formula	space group	method	remark	formation energy [eV per atom]	expt.
Zr4NiZn3	P4/mmm	DFT-PBEsol	-	-0.30	-
In3Se	R-3m	hybrid DFT (HSE06)	doubtful: it includes the strain energy of another functional's geometry	-0.21	-
FeIrCo4	Pmmm	SevenNet-l3i5 (machine-learned potential)	not the ground state	0.07	-
TaIrCu2Ni2	Imm2	LAK	doubtful: it includes the strain energy of another functional's geometry	-0.15	-
SnGe2	I41/amd	mBEEF	doubtful: it includes the strain energy of another functional's geometry	0.07	-
Pb5SSe2Te2	I4mm	DFT (r2SCAN)	-	-0.58	-
MnAlSi	P4/nmm	DFT (r2SCAN)	doubtful: it includes the strain energy of another functional's geometry	-0.27	-
AuCrTe2	R-3m	PET-OMat-S (machine-learned potential)	-	-0.14	-
ScAgTe2	R3m	hybrid DFT (HSE06)	-	-1.00	-
Sc5SiSe5	C2/m	DFT (r2SCAN)	-	-1.76	-
Ti6Ge2Pt	P-62m	DFT (r2SCAN)	-	-0.67	-
Sr4ZnHg3O8	R-3m	hybrid DFT (HSE06)	-	-1.80	-
ErAgTe2	P-421m	PET-OMat-S (machine-learned potential)	-	-0.91	-
La2Pd4P3	I-4m2	DFT-PBEsol	-	-1.15	-
β-Cu2V2O7	C2/c	r²SCAN+rVV10	not the ground state	-1.90	-
BaMgCu	P4/nmm	OFR2	doubtful: it includes the strain energy of another functional's geometry	-0.02	-
TiRh	Cmcm	mBEEF	doubtful: it includes the strain energy of another functional's geometry	-0.88	TiRh (phase not stated): formation enthalpy -0.741 eV/atom (calorimetry at 1400 K, high-temperature mixing calorimetry)
La6Co2Ni	P-31m	r²SCAN-L	doubtful: it includes the strain energy of another functional's geometry	-0.07	-
Sr2Sn2ZnCdSb4	Cm	MS-PBEl	doubtful: it includes the strain energy of another functional's geometry	-0.41	-
V6Cu3Ag	Amm2	DFT (r2SCAN)	-	0.08	-
zinc metagermanate	Ibam	DFT (r2SCAN)	-	-1.73	-
Ca3Au4Ge2	C2/m	optB88-vdW	doubtful: it includes the strain energy of another functional's geometry	-0.74	-
Sn6Te7S2	P1	PET-OMAD-S (machine-learned potential)	doubtful: it includes the strain energy of another functional's geometry	-0.24	-
ScPd4Au5	P-1	N12	doubtful: it includes the strain energy of another functional's geometry	-0.37	-
GaBi2	I4/mmm	r²SCAN+SOC	doubtful: it includes the strain energy of another functional's geometry	0.20	-
Pb7S6Te	R-3m	BLYP	-	-0.57	-
Ti5Pt4Pd	P4/mmm	DFT-PBEsol	-	-0.86	-
LiCdTi2Al2Ga2	Fmm2	DFT-PBEsol	-	-0.31	-
V6BC3	C2/m	DFT-PBEsol	-	-0.51	-
NbW2S5Te	Cm	rVV10	-	-0.82	-
digallium pentatelluride	I4/m	PBEsol+D3(BJ)	-	-0.19	-
Rb4Al5In	Imm2	hybrid DFT (HSE06)	-	0.01	-